Crystal  Symmetry  System  Method  Initial shear modulus [GPa]
cobalt  No. 194  under (0001)[2-1-10] shear, all other stress components relaxed  GGA-PBEsol  113